[GGA-PBEsol] RuPd₂NiGe₂ (P-4m2, tetragonal), +0.5% biaxial strain parallel to (001): near-Fermi-level density of states (DOS, window half-width ≈ 0.2 eV) = 0.762 states/eV per atom, strain energy Es = 0.403 meV/atom, half-trace of the in-plane stress tensor (compression negative) = 0.956 GPa
[GGA-PBEsol] ScInAl₂O₆ (Cm, monoclinic) (remark: doubtful): hole effective mass (harmonic mean over directions) = 3.528 m0
[PET-OMAD-S (machine-learned potential)] NaSrHg₂ (Fm-3m, cubic) (remark: without LO-TO splitting): highest-frequency Γ mode without LO–TO splitting = 148 cm^-1
[r²SCAN] TaNbW2O8 (Pm): unit-cell parameter a = 4.964 Å, lattice parameter b = 2.768 Å, cell parameter along the c axis = 9.938 Å, mass per unit volume = 9.358 g cm⁻³, average nearest-neighbor distance ⟨dNN⟩ = 1.981 Å, conventional-cell β = 90.07 degrees
[HSE03] Pb₃SnTi₂O₉ (P4mm, tetragonal), -0.5% biaxial strain parallel to (001): calculated lowest direct band-gap energy E_dir = 3.280 eV
[r²SCAN] Cu3PSb (P-6m2), at 5 GPa (remark: doubtful: the k-mesh, or the interpolation on it, may be too coarse): near-Fermi-level density of states (DOS, window half-width ≈ 0.2 eV) = 0.602 states/eV per atom
[PBEsol+U] Ba₃CdP₂O (P4/mmm, tetragonal), at the lattice parameters of Ba₃ZnP₂O (remark: doubtful): conduction-band effective mass = 0.51 m0
[PBE+D3(BJ)] SnGeS₄ (P2/m, monoclinic), sheared by +6.75% between the [010] and [001] axes: strain energy Es = 15.42 meV/atom, shearing stress = 3.498 GPa
[revPBE] AuCu₂ (P-3m1, trigonal), under uniaxial strain of -2% in the [0001] direction: near-Fermi-level density of states (DOS, window half-width ≈ 0.2 eV) = 0.291 states/eV per atom, mean magnitude of the group velocity on the Fermi surface = 10.89 10⁵ m/s, stress along the uniaxial loading direction (positive for tension) = -3.082 GPa
[LDA] HfZrO₄ (P2₁/c, monoclinic): calculated VBM–CBM gap = 3.7 eV
[PET-OMAD-S (machine-learned potential)] ZrMo5N6 (C2/m), -0.8% biaxial strain in the (001) plane: cell volume per atom = 10 Å3/atom
[MACE-MPA-0 (machine-learned potential)] TaSi₂C₃ (P3m1, trigonal), +1% biaxial strain in (11-20), no Poisson relaxation: strain energy Es = 3.316 meV/atom, half-trace of the in-plane stress tensor (compression negative) = 4.427 GPa